{"compound": "Al3 As2 Ga3 P4", "space_group": "P-4m2, #115", "system": "neutral aluminum monovacancy (next to 4 P), 24-atom cell, from the pure elements", "method": "mBEEF", "remark": "doubtful: it includes the strain energy of another functional's geometry", "formation energy [eV]": 5.6}
{"compound": "C6 Mo2 Ti3 W1", "space_group": "C2/m, #12", "system": "neutral carbon monovacancy (next to 2 Mo, 3 Ti and 1 W), 36-atom cell, from the pure elements", "method": "r²SCAN+SOC", "remark": "doubtful: it includes the strain energy of another functional's geometry", "formation energy [eV]": 0.0}
{"compound": "Ca1 Ni3 O4", "space_group": "Pm-3n, #223", "system": "neutral oxygen monovacancy, 32-atom cell, from the pure elements", "method": "GGA-PBEsol", "formation energy [eV]": 4.0}
{"compound": "Al3 La2 Si1 Zn4", "space_group": "P-4m2, #115", "system": "neutral silicon-on-zinc antisite (site 2 of 3), 40-atom cell, from the pure elements", "method": "SG4", "remark": "doubtful: it includes the strain energy of another functional's geometry", "formation energy [eV]": -0.1}
{"compound": "ordered InSe0.875S0.125", "space_group": "P3m1, #156", "system": "neutral selenium monovacancy (site 2 of 7), 48-atom cell, from the pure elements", "method": "r²SCAN+D4", "remark": "doubtful: it includes the strain energy of another functional's geometry", "formation energy [eV]": 2.6}
{"compound": "Ba1 Ga1 In1 Mg2", "space_group": "I4mm, #107", "system": "neutral magnesium monovacancy, 25-atom cell, from the pure elements", "method": "r2SCAN meta-GGA", "formation energy [eV]": 1.6}
{"compound": "ordered ZnS0.5Se0.5", "space_group": "Cm, #8", "system": "neutral selenium-on-sulfur antisite (site 2 of 4), 32-atom cell, from the pure elements", "method": "HSE06 hybrid DFT", "formation energy [eV]": 0.2}
{"compound": "Al2 P1 Zr6", "space_group": "P-62m, #189", "system": "neutral zirconium self-interstitial, 27-atom cell, from the pure elements", "method": "r²SCAN+D3(BJ)", "formation energy [eV]": 2.4}
{"compound": "Ti4CoAg", "space_group": "P4/mmm", "system": "neutral Ag vacancy, 24-atom cell, from the pure elements", "method": "HSE06 hybrid DFT", "remark": "doubtful: it includes the strain energy of another functional's geometry", "formation energy [eV]": 1.5}
{"compound": "ordered GaAs0.375Sb0.625", "space_group": "Amm2, #38", "system": "neutral gallium-on-arsenic antisite (site 2 of 2), 32-atom cell, from the pure elements", "method": "MACE-MPA-0+D3(BJ) (machine-learned potential)", "formation energy [eV]": 1.1}
{"compound": "Ba3Rh2BiO9", "space_group": "P-3m1", "system": "neutral C interstitial, 30-atom cell, from the pure elements", "method": "DFT-LDA", "remark": "doubtful: it includes the strain energy of another functional's geometry", "formation energy [eV]": -1.0}
{"compound": "Mg1 Mo1 Rh2", "space_group": "P4/mmm, #123", "system": "neutral magnesium-on-molybdenum antisite, 32-atom cell, from the pure elements", "method": "r2SCAN meta-GGA", "formation energy [eV]": 0.0}
{"compound": "As3 In6 P2 Sb1", "space_group": "P-4m2, #115", "system": "neutral antimony-on-arsenic antisite (site 2 of 2), 24-atom cell, from the pure elements", "method": "mBEEF", "remark": "doubtful: it includes the strain energy of another functional's geometry", "formation energy [eV]": 0.5}
{"compound": "C2 Sc4 Se1 Sn1", "space_group": "P-6m2, #187", "system": "neutral tin-on-selenium antisite, 32-atom cell, from the pure elements", "method": "OFR2", "remark": "doubtful: it includes the strain energy of another functional's geometry", "formation energy [eV]": 3.9}
{"compound": "Mn1 Pd1 Pt14", "space_group": "P4/mmm, #123", "system": "neutral platinum monovacancy (site 4 of 5), 32-atom cell, from the pure elements", "method": "r²SCAN+rVV10", "formation energy [eV]": 1.3}
{"compound": "cubic AlAs", "system": "neutral aluminum monovacancy, 54-atom cell, As-rich", "method": "PET-OMat-S (machine-learned potential)", "formation energy [eV]": 2.9}